GaAs grown at 750 °C with anion share 0, incorporating 5% GaP and 10^17 magnesium atoms per cm³; r2SCAN (remark: in holes, at the solubility limit); log10 of the doping limit in cm⁻³: 18.76
GaP with 50% InP, doped with 10^19.24 cm⁻³ Mg, grown at 1000 °C with anion share 0.8 and 10^−2 bar of hydrogen, annealed at 500 °C; r2SCAN (remark: in holes, at the solubility limit); log10 of the doping limit in cm⁻³: 19.37
4H-SiC, doped with 10^18.8 cm⁻³ Al, grown at 1950 °C with anion share 1 and 10^−1 bar of hydrogen; HSE06 defect energies in mass action (remark: hydrogen from H2 or its compound with the anion, whichever gives it the lower chemical potential; in holes, at the solubility limit); log10 of the doping limit in cm⁻³: 18.94
lithium-doped ZnSe containing 25 mol% ZnS, with a dopant concentration of 10^15.3 cm⁻³, after growth in 10^−1 bar of hydrogen at 1000 °C and anion share 1 followed by annealing at 500 °C; r2SCAN (remark: hydrogen from H2 or its compound with the anion, whichever gives it the lower chemical potential; in holes, at the solubility limit); log10 of the doping limit in cm⁻³: 20.06